Calculated properties

MACE-MPA-0 (machine-learned potential) run on Cs4CaPb3Br12 (space group Im-3m) (remark: without LO-TO splitting) finished: maximum zone-center phonon frequency (no LO-TO splitting) = 181 1/cm
DFT-PBEsol run on ordered Ga0.5Al0.5N (space group P3m1), (0001) plane strained biaxially by +2.4% (remark: without LO-TO splitting) finished: maximum zone-center phonon frequency (no LO-TO splitting) = 747 1/cm